DFT results

Cd2RbCsAs2 (space group P-3m1) | GGA-PBEsol (remark: without LO-TO splitting) | highest-frequency Γ mode without LO–TO splitting: 188 cm⁻¹